Computed values

At the MS2 level, scandium orthoniobate (ScNbO4) (space group I41/a) (remark: doubtful: it includes the strain energy of another functional's geometry) shows an energy relative to the P-4m2 structure of -127.4 meV/atom.
According to DD-r2SCANH+SOC, CsHSb2MoO9 (space group P21/c) (using the CsHP2MoO9 cell parameters) has a theoretical band gap of 4.88 eV.